## Ca8Ga2Si (space group C2/m)
r2SCAN results
a-axis length: 18.53 angstrom
unit cell dimension b: 5.237 angstrom
cell length c: 7.289 angstrom
ρ_calc: 2.432 g/cm³
average nearest-neighbor distance ⟨dNN⟩: 3.088 angstrom
conventional unit-cell parameter β: 109.5 °

## PtNi12Sb3 (space group P4/mmm)
r2SCAN results
a-axis length: 3.671 angstrom
cell length c: 14.66 angstrom

## delta′-Ti2N, Mo substitutional on Ti, 1 in every 20 substituted
r2SCAN results
a-axis length: 4.133 angstrom
cell length c: 8.813 angstrom
⟨dNN⟩ (dopant site, 3-fold coordination): 2.114 angstrom
ΔV_atom/V_atom: -0.236 %

## TiP2O6F2 (space group P-3), Ge substitutional on P, 1 in every 6 substituted
r²SCAN+D3(BJ) results
a-axis length: 5.294 angstrom
cell length c: 5.883 angstrom
⟨dNN⟩ (dopant site, 4-fold coordination): 1.717 angstrom
ΔV_atom/V_atom: 1.111 %

## MoSTe (space group P63mc), P substituting for S, 1 in 8
r²SCAN+D3(BJ) results
a-axis length: 3.364 angstrom
cell length c: 12.87 angstrom
⟨dNN⟩ (dopant site, 3-fold coordination): 2.407 angstrom
ΔV_atom/V_atom: -0.660 %

## MgZn2Te3 (space group Cc), I substitutional on Te (site 3 of 3), 1 in every 18 substituted
r2SCAN results
a-axis length: 7.674 angstrom
unit cell dimension b: 13.26 angstrom
cell length c: 7.652 angstrom
⟨dNN⟩ (dopant site, 4-fold coordination): 2.946 angstrom
ΔV_atom/V_atom: 1.577 %

## WMoAl2 (space group P4mm)
r2SCAN results
a-axis length: 3.230 angstrom
cell length c: 5.858 angstrom

## Mn2IrCo2AuAl2 (space group P-4m2)
r2SCAN results
a-axis length: 4.225 angstrom
cell length c: 6.015 angstrom
ρ_calc: 10.38 g/cm³
average nearest-neighbor distance ⟨dNN⟩: 2.572 angstrom
average nearest-neighbor distance around Au (CN = 8): 2.628 angstrom

## LiBiO3 (space group R3c), W substitutional on Bi, 1 in every 8 substituted
r2SCAN results
a-axis length: 5.298 angstrom
cell length c: 14.27 angstrom
⟨dNN⟩ (dopant site, 6-fold coordination): 1.947 angstrom
ΔV_atom/V_atom: -0.279 %

## AlB2-type MgB2, Ti substitutional on Mg, 1 in every 8 substituted
r2SCAN results
a-axis length: 3.064 angstrom
cell length c: 3.464 angstrom
⟨dNN⟩ (dopant site, 12-fold coordination): 2.449 angstrom
ΔV_atom/V_atom: -1.633 %

## Hg2Zn5Te7 (space group I-4m2), Al substitutional on Zn (site 1 of 3), 1 in every 10 substituted
r2SCAN results
a-axis length: 4.404 angstrom
cell length c: 44.63 angstrom
⟨dNN⟩ (dopant site, 4-fold coordination): 2.668 angstrom
ΔV_atom/V_atom: 1.564 %

## FePt3 (space group P4/mmm), Re substitutional on Fe, 1 in every 8 substituted
PBEsol results
a-axis length: 3.870 angstrom
cell length c: 3.843 angstrom
⟨dNN⟩ (dopant site, 12-fold coordination): 2.721 angstrom
ΔV_atom/V_atom: 0.553 %

## CaAg2 (space group Imma), Zr substituting for Ca, 1 in 8
r2SCAN results
a-axis length: 4.631 angstrom
unit cell dimension b: 7.130 angstrom
cell length c: 8.165 angstrom
⟨dNN⟩ (dopant site, 16-fold coordination): 3.372 angstrom
ΔV_atom/V_atom: -2.551 %

## Mg2NiGa8 (space group Cmmm), Cd substitutional on Ga (site 2 of 3), 1 in every 24 substituted
r2SCAN results
a-axis length: 5.872 angstrom
unit cell dimension b: 5.838 angstrom
cell length c: 10.87 angstrom
⟨dNN⟩ (dopant site, 12-fold coordination): 2.953 angstrom
ΔV_atom/V_atom: 0.929 %

## AlMo6 (space group C2/m)
r2SCAN results
a-axis length: 7.688 angstrom
unit cell dimension b: 4.439 angstrom
cell length c: 6.865 angstrom
ρ_calc: 9.211 g/cm³
average nearest-neighbor distance ⟨dNN⟩: 2.653 angstrom
average nearest-neighbor distance around Al (CN = 8): 2.750 angstrom

## stannite-type Cu2CdSiTe4, Bi substitutional on Cd, 1 in every 4 substituted
r2SCAN results
a-axis length: 6.251 angstrom
cell length c: 11.71 angstrom
⟨dNN⟩ (dopant site, 4-fold coordination): 3.028 angstrom
ΔV_atom/V_atom: 2.103 %

## Ga6P2As3Sb (space group Pm), Si substitutional on Ga (next to 1 As and 3 P), 1 in every 12 substituted
r2SCAN results
a-axis length: 6.949 angstrom
unit cell dimension b: 4.038 angstrom
cell length c: 9.756 angstrom
⟨dNN⟩ (dopant site, 4-fold coordination): 2.370 angstrom
ΔV_atom/V_atom: 0.045 %

## Ba2MgAu3Ge4 (space group P-4m2), Ga substitutional on Ge (site 1 of 3), 1 in every 16 substituted
r2SCAN results
a-axis length: 4.570 angstrom
cell length c: 11.04 angstrom
⟨dNN⟩ (dopant site, 4-fold coordination): 2.652 angstrom
ΔV_atom/V_atom: -0.030 %

## As2Se3 (space group C2/m), Te substitutional on As (3-fold site), Te doping level: 8.33%
r²SCAN+rVV10 results
a-axis length: 13.68 angstrom
unit cell dimension b: 3.820 angstrom
cell length c: 9.515 angstrom
⟨dNN⟩ (dopant site, 3-fold coordination): 2.650 angstrom
ΔV_atom/V_atom: 2.586 %

## Au4In2SnSb (space group I4/mmm), Bi substitutional on Sn, 1 in every 4 substituted
r2SCAN results
a-axis length: 5.688 angstrom
cell length c: 11.44 angstrom
⟨dNN⟩ (dopant site, 6-fold coordination): 2.917 angstrom
ΔV_atom/V_atom: 0.642 %

## AgSn2Sb3 (space group Cc)
PBEsol results
a-axis length: 7.873 angstrom
unit cell dimension b: 13.72 angstrom
cell length c: 7.888 angstrom

## NiGa5 (space group I4/mcm), Co substitutional on Ni, 1 in every 4 substituted
r2SCAN results
a-axis length: 6.254 angstrom
cell length c: 9.604 angstrom
⟨dNN⟩ (dopant site, 10-fold coordination): 2.532 angstrom
ΔV_atom/V_atom: -0.535 %

## Ti4GeN2O (space group Amm2)
r2SCAN results
a-axis length: 11.43 angstrom
unit cell dimension b: 3.016 angstrom
cell length c: 5.235 angstrom
ρ_calc: 5.672 g/cm³
average nearest-neighbor distance ⟨dNN⟩: 2.167 angstrom
average nearest-neighbor distance around Ge (CN = 12): 2.871 angstrom

## Y2MnSnO6 (space group R3)
r2SCAN results
a-axis length: 5.586 angstrom
cell length c: 14.51 angstrom